HSE predicts that a Ga dopant on a Ta site in PdTa in No. 129 (1 in 16) has a substitution energy of -0.17 eV.